Calculated properties

K2HgTiSe4 (I-42m)
functional: DFT-PBEsol
remark: without LO-TO splitting
ω_max(Γ): 312 cm-1

Gd2Au2In (P4/mbm)
functional: DFT-PBEsol
remark: without LO-TO splitting
ω_max(Γ): 141 cm-1